Simulation summary

crystal & space group & system & functional & remark & C$_Q$(¹⁷O) [MHz] & Voronoi spin population of the atom [electrons] \\
\hline
HfO2 & Pca21 & C on O's site next to Si on Hf's site, charge +1, spin 1/2, on the O site with 4 Hf at a mean 2.18 Å, about C1 symmetry, nucleus: O with 3 Hf at 2.02 to 2.14 Å, 3.14 Å from the atom with the most spin & r2SCAN on HSE06 geometries & the electron may be partly the host's own & 1.11 & 0.025 \\
theta-Al$_2$O$_3$ & - & Hf-F pair (HfAl–FO), charge -1, spin 1/2, on the O site with 3 Al at a mean 1.83 Å and the Al site with 6 O at a mean 1.93 Å, about C1 symmetry, nucleus: O with 3 Al at 1.79 to 2.03 Å and 1 Hf at 2.19 Å, 2.19 Å from the atom with the most spin & r2SCAN on HSE06 geometries & - & 1.91 & 0.058 \\